Computed values

crystal  space group  theory  remark  formation energy per atom [eV atom⁻¹]
HfCoPdSi2  Cmme  SCAN  doubtful: it includes the strain energy of another functional's geometry  -0.70